Calculated properties

| Compound | Symmetry | System | Theory | Remark | Quadrupole coupling eQVzz/h of ⁶³Cu [MHz] |
|---|---|---|---|---|---|
| α-quartz SiO2 | P3221 | Zr on Si's site next to interstitial Cu, charge 0, spin 1/2, about C1 symmetry, nucleus: Cu with 3 O at 2.13 to 2.44 Å and 1 Zr at 2.61 Å, part of the defect and with the most spin | DD-PBE0 on HSE06 geometries | not checked against measurements; this charge is never the stable one | 22.9 |